DFT results

Formula & Case & Method & Remark & Initial-state chemical shift of the In 1s binding energy from its mean in the defect-free film [eV] & ΔE_B(In 1s, initial state) with respect to the same site in the defect-free cell [eV] \\
\hline
amorphous InGaZnO4 quenched at 270 K/ps & In atom (bonded to 6 O; 3.90 Å from the defect) at an O vacancy holding one H (charge -1; as H on metal; the missing O was bonded to 1 In, 1 Ga and 2 Zn; nearest metals Zn at 1.7 Å, Zn at 1.8 Å, Ga at 1.8 Å, In at 2.6 Å and Zn at 3.3 Å) & r2SCAN & not checked against measurements; a learned potential made the glass; it may ionize in a larger cell; metals trap two of the electrons, and in HSE06 such forms are almost never as stable as charge +1; without the cell's charged background, about 0.2 eV higher per unit of positive charge; with the core hole its sign may differ & 0.16 & 0.03 \\
In2O3 with an amorphous structure & In atom (bonded to 4 O; 3.84 Å from the defect) at an O vacancy (charge +2; the missing O was bonded to 3 In; nearest metals In at 2.4 Å, In at 2.6 Å, In at 2.8 Å, In at 3.8 Å and In at 3.9 Å) & r2SCAN & not checked against measurements; a learned potential made the glass; without the cell's charged background, about 0.2 eV higher per unit of positive charge; with the core hole its sign may differ & 0.30 & -0.03 \\
amorphous In-Ga-Zn oxide (In:Ga:Zn = 3:1:1) & In atom (neighbours O at 2.09, 2.10, 2.19, 2.22, 2.32 and 2.62 Å; nearest metal Zn at 2.98 Å; 3.04 Å from the defect) at interstitial H (charge +1; as a hydroxyl; nearest metals In at 2.6 Å, In at 2.6 Å, In at 3.0 Å, Ga at 3.2 Å and In at 3.8 Å) & r2SCAN & not checked against measurements; a learned potential made the glass; without the cell's charged background, about 0.2 eV higher per unit of positive charge; with the core hole its sign may differ & 0.42 & 0.29 \\
amorphous In-Ga oxide (In:Ga = 1:2) & In atom (bonded to 6 O; 3.80 Å from the defect) at an O vacancy (charge +2; the missing O was bonded to 1 In and 2 Ga; nearest metals Ga at 1.7 Å, Ga at 1.9 Å, In at 2.2 Å, In at 3.2 Å and Ga at 3.5 Å) & r2SCAN & not checked against measurements; a learned potential made the glass; without the cell's charged background, about 0.2 eV higher per unit of positive charge; with the core hole its sign may differ & -0.34 & 0.17 \\
amorphous In-Zn oxide (In:Zn = 1:1) & In atom (bonded to 6 O; 3.18 Å from the defect) at an O vacancy holding two H (charge +2; as one H on metal and a hydroxyl; the missing O was bonded to 2 In and 1 Zn; nearest metals Zn at 1.9 Å, In at 2.0 Å, In at 2.3 Å, In at 3.2 Å and In at 3.4 Å) & r2SCAN & not checked against measurements; a learned potential made the glass; without the cell's charged background, about 0.2 eV higher per unit of positive charge; with the core hole its sign may differ & 0.22 & 0.43 \\
a-InGaZnO (In:Ga:Zn = 2:1:1) & In atom (bonded to 5 O; 3.63 Å from the defect) at interstitial H (charge -1; as a hydroxyl; nearest metals Zn at 2.5 Å, Zn at 2.6 Å, Ga at 2.7 Å, In at 2.8 Å and Ga at 3.0 Å) & r2SCAN & not checked against measurements; a learned potential made the glass; the structure isn't a minimum in HSE06; metals trap two of the electrons, and in HSE06 such forms are almost never as stable as charge +1; includes a lasting rearrangement of the glass; without the cell's charged background, about 0.2 eV higher per unit of positive charge; with the core hole its sign may differ & -0.18 & -0.33 \\
a-InGaZnO (In:Ga:Zn = 2:2:1) & In atom (bonded to 6 O; 3.92 Å from the defect) at interstitial H (charge -1; as H on metal; nearest metals Zn at 1.9 Å, In at 1.9 Å, In at 2.1 Å, In at 3.2 Å and In at 3.3 Å) & r2SCAN & not checked against measurements; a learned potential made the glass; usually not the lowest form at this charge; without the cell's charged background, about 0.2 eV higher per unit of positive charge; with the core hole its sign may differ & -0.13 & 0.04 \\
amorphous indium zinc oxide with an atomic In:Zn ratio of 1:3 & In atom (bonded to 6 O; 4.00 Å from the defect) at an O vacancy (charge 0; the missing O was bonded to 2 In and 2 Zn; nearest metals Zn at 1.6 Å, Zn at 1.8 Å, In at 1.9 Å, In at 2.8 Å and Zn at 2.9 Å) & r2SCAN & not checked against measurements; a learned potential made the glass; with the core hole its sign may differ & -0.17 & 0.04 \\
a-InGaZnO (In:Ga:Zn = 5:1:3) & In atom (bonded to 5 O; to 6 O without the defect; 2.36 Å from the defect) at an O vacancy holding two H (charge 0; as two H on metals; the missing O was bonded to 3 In and 1 Ga; nearest metals Ga at 1.9 Å, In at 2.3 Å, In at 2.3 Å, In at 2.4 Å and In at 3.5 Å) & r2SCAN & not checked against measurements; a learned potential made the glass; with the core hole its sign may differ & 0.50 & 0.27 \\
amorphous indium zinc oxide with an atomic In:Zn ratio of 5:1 & In atom (bonded to 5 O; 3.64 Å from the defect) at interstitial H (charge +1; as a hydroxyl; nearest metals In at 2.6 Å, In at 2.7 Å, In at 2.9 Å, In at 3.0 Å and In at 3.2 Å) & r2SCAN & not checked against measurements; a learned potential made the glass; without the cell's charged background, about 0.2 eV higher per unit of positive charge; with the core hole its sign may differ & 0.57 & -0.02 \\
a-InGaZnO (In:Ga:Zn = 4:1:1) & In atom (bonded to 4 O; 3.49 Å from the defect) at an O vacancy holding one H (charge +1; as H on metal; the missing O was bonded to 1 In and 2 Ga; nearest metals Ga at 1.8 Å, In at 2.3 Å, Ga at 2.7 Å, In at 3.6 Å and In at 3.6 Å) & r2SCAN & not checked against measurements; a learned potential made the glass; without the cell's charged background, about 0.2 eV higher per unit of positive charge; with the core hole its sign may differ & 0.35 & -0.05 \\
amorphous indium gallium oxide with an atomic In:Ga ratio of 1:1 & In atom (bonded to 6 O; to 5 O without the defect; 2.57 Å from the defect) at interstitial H (charge -1; as a hydroxyl; nearest metals Ga at 2.4 Å, In at 2.6 Å, In at 2.7 Å, Ga at 2.8 Å and Ga at 2.9 Å) & r2SCAN & not checked against measurements; a learned potential made the glass; the structure isn't a minimum in HSE06; metals trap two of the electrons, and in HSE06 such forms are almost never as stable as charge +1; includes a lasting rearrangement of the glass; without the cell's charged background, about 0.2 eV higher per unit of positive charge; with the core hole its sign may differ & 0.13 & 0.21 \\
amorphous indium gallium oxide with an atomic In:Ga ratio of 3:1 & In atom (bonded to 6 O; to 5 O without the defect; 2.69 Å from the defect) at interstitial H (charge -1; as a hydroxyl; nearest metals In at 2.7 Å, In at 2.7 Å, In at 2.7 Å, In at 2.8 Å and In at 2.9 Å) & r2SCAN & not checked against measurements; a learned potential made the glass; it may ionize in a larger cell; metals trap two of the electrons, and in HSE06 such forms are almost never as stable as charge +1; without the cell's charged background, about 0.2 eV higher per unit of positive charge; with the core hole its sign may differ & -0.34 & -0.38 \\
amorphous In-Ga-Zn oxide (In:Ga:Zn = 10:1:1) & In atom (bonded to 5 O; 2.83 Å from the defect) at interstitial H (charge +1; as a hydroxyl; nearest metals Zn at 2.4 Å, In at 2.6 Å, Ga at 2.6 Å, In at 2.7 Å and In at 2.8 Å) & r2SCAN & not checked against measurements; a learned potential made the glass; without the cell's charged background, about 0.2 eV higher per unit of positive charge; with the core hole its sign may differ & 0.12 & 0.30 \\
a-InGaZnO (In:Ga:Zn = 3:2:1) & In atom (bonded to 6 O; 3.99 Å from the defect) at an O vacancy holding two H (charge 0; as two H on metals; the missing O was bonded to 2 In and 1 Zn; nearest metals In at 2.0 Å, Zn at 2.3 Å, In at 2.4 Å, Ga at 2.8 Å and Ga at 3.4 Å) & r2SCAN & not checked against measurements; a learned potential made the glass; with the core hole its sign may differ & -0.63 & 0.17 \\
a-InGaZnO (In:Ga:Zn = 3:1:2) & In atom (bonded to 5 O; 2.41 Å from the defect) at an O vacancy (charge +2; the missing O was bonded to 1 In, 1 Ga and 2 Zn; nearest metals Ga at 1.9 Å, In at 2.4 Å, Zn at 2.4 Å, Zn at 2.9 Å and Zn at 3.0 Å) & r2SCAN & not checked against measurements; a learned potential made the glass; includes a lasting rearrangement of the glass; without the cell's charged background, about 0.2 eV higher per unit of positive charge; with the core hole its sign may differ & 0.15 & 0.00 \\
amorphous indium gallium oxide with an atomic In:Ga ratio of 2:1 & In atom (bonded to 6 O; 3.55 Å from the defect) at an O vacancy (charge 0; the missing O was bonded to 2 In and 1 Ga; nearest metals In at 1.5 Å, In at 1.8 Å, Ga at 1.9 Å, Ga at 3.5 Å and In at 3.6 Å) & r2SCAN & not checked against measurements; a learned potential made the glass; with the core hole its sign may differ & -0.40 & -0.11 \\